zircon-type hafnium orthosilicate, defect pair of a Ti-on-Hf substitution and a N-on-O substitution, charge -1, atom: N with 1 Si at 1.68 Å, 1 Ti at 1.83 Å and 1 Hf at 2.25 Å, part of the defect
functional: HSE06 ΔSCF on r2SCAN geometries
remark: such values missed their lab check
N 1s XPS chemical shift vs. N on the O site (q = -1): 0.78 eV

monoclinic HfO2 (P21/c), Ti on Hf's site next to interstitial H, net spin 0 μB at charge +1 and 1 μB at charge 0, in a metastable form at charge +1
functional: DD-r2SCAN
configuration-coordinate difference ΔQ between the q = +1 and q = 0 equilibrium geometries: 1.75 amu^½ Å
maximum ionic displacement between the +1 and 0 charge states: 0.14 Å

an O vacancy with added F near the interface of amorphous ZrO2 on amorphous SiO2, 1.2 Å into the amorphous ZrO2 from interface 1
functional: HSE
remark: one site in one model; includes a wider rearrangement of the stack; its depth differs with its charge; not checked against measurements
F binding energy at fixed charge state q = +1 (free-atom reference, positive = bound): 7.05 eV
E_b(F) at E_F = E_C of a-ZrO2 (vs. free F atom, E_b > 0 means bound): 5.73 eV

fluorinated α-Al2O3(0001), with 10.2 F per nm², reaction Al(CH3CN)2* + 3 F* → Al vacancy + AlF3(CH3CN)2(g) at a top Al atom (originally bonded to 3 F and 3 O), in a rebuilt form of the surface, 1.37 nm² cell
functional: HSE06-D3(BJ)//r2SCAN+rVV10
remark: not checked against measurements; a state may be metastable; the surface has many rebuilt forms, and lower ones may exist
etch product desorption energy: 5.77 eV

Mo3Al (Pm-3n), Ge on Mo's site, rich limits set by the pure elements or spontaneous vacancies, ignoring other compounds
functional: r²SCAN
remark: not checked against measurements
defect formation energy of dissolved Ge, Mo-rich chemical potentials, bulk Ge reference: 1.68 eV
defect formation energy of dissolved Ge, Al-rich chemical potentials, bulk Ge reference: 1.34 eV

amorphous InGaZnO_x (In/Ga/Zn molar ratio 3/1/1), Ga atom (bonded to 4 O; 2.08 Å from the defect) at an O vacancy (charge +2; the missing O was bonded to 1 In, 1 Ga and 1 Zn; nearest metals In at 2.1 Å, Ga at 2.1 Å, Zn at 2.4 Å, In at 3.2 Å and Ga at 3.3 Å)
functional: HSE06 on r2SCAN geometries
remark: such values missed their lab check; a learned potential made the glass
C_Q (e²qQ/h) of ⁷¹Ga: 27.8 MHz

bare β-Ga2O3(010), O atom (bonded to C, and to Ga of the surface) of intact adsorbed acetylacetone (enol), coverage 0.73 per nm²
functional: r2SCAN ΔSCF on r2SCAN+rVV10 geometries
remark: its lab check passed, but had no case like this; the surface is metastable, as it has a lower form; at best metastable, as a reacted form is lower; a bond of the surface opens
O 1s binding energy (referenced to the vacuum level of the adsorbate-free surface, calibrated to one measured line): 537.76 eV
O 1s core-level shift with respect to the substrate line: 1.42 eV
O 1s CLS in the initial-state approximation, relative to the substrate peak: 0.82 eV
relaxation contribution to the O 1s chemical shift with respect to the substrate peak: 0.60 eV

cubic yttria (Ia-3, cubic), defect pair of an O vacancy defect and a Zr-on-Y substitution, charge +1, on the Y site with 6 O at 2.25 to 2.33 Å, atom: Zr with 5 O at 2.08 to 2.22 Å, part of the defect
functional: HSE06 ΔSCF on r2SCAN geometries
remark: such values missed their lab check, which had only other elements
Zr 3d XPS chemical shift vs. Zr on the Y site (q = +1): -1.20 eV

silicon, defect pair of a substitutional Te impurity and a substitutional In impurity, charge 0, spin 1/2, about C3v symmetry, nucleus: Si with 4 Si at 2.35 to 2.36 Å, 5.77 Å from the atom with the most spin, mean of 6 alike
functional: PBEsol on HSE06 geometries
remark: the cell is far too small for this state
Voronoi atomic spin population ρ: 0.006 electrons

monoclinic zirconium dioxide, defect pair of a Cl-on-O substitution and a Ca-on-Zr substitution, charge 0, spin 1/2, on the O site with 3 Zr at a mean 2.09 Å, about C1 symmetry, nucleus: Cl with 3 O at 2.43 to 2.68 Å, 3 Zr at 2.48 to 2.87 Å and 1 Ca at 2.59 Å, part of the defect, 2.43 Å from the atom with the most spin
functional: DD-PBE0 on HSE06 geometries
remark: this charge is never the stable one
C_Q(³⁵Cl): 14.6 MHz
Voronoi atomic spin population ρ: 0.137 electrons

non-crystalline Ga-Zn oxide of metal composition Ga:Zn = 5:1, O atom (bonded to 3 Ga; 3.36 Å from the defect) at interstitial H (charge -1; as a hydroxyl; nearest metals Ga at 2.4 Å, Ga at 2.5 Å, Ga at 2.5 Å, Ga at 2.7 Å and Ga at 2.9 Å)
functional: r²SCAN
remark: such values missed their lab check; a learned potential made the glass; metals trap two of the electrons; includes a lasting rearrangement of the glass
¹⁷O quadrupole coupling constant (C_Q): 5.34 MHz
EFG tensor asymmetry: 0.28

HCO adsorbed on the Rh(111) surface with 1.9 preadsorbed acetylacetonate ligands per nm², 1.57 nm² cell, acac: acetylacetonate
functional: optB88-vdW//rev-vdW-DF2
remark: the same calculation in rev-vdW-DF2 missed its lab check on clean surfaces
formation energy (gas-phase references: CH4, H2O, H2): 1.18 eV